* adsorbate-free InSb(110), neutral Te atom on Sb's site, 1.80 nm² cell: r²SCAN+rVV10 Bader charge of Te in the topmost layer -0.64 e, Bader atomic charge of Te in layer 2 -0.66 e, net Bader charge on the Te atom in the third atomic layer -0.67 e, Bader charge of the Te atom in the fourth atomic layer -0.65 e, Bader charge of the Te atom in the sixth atomic layer -0.65 e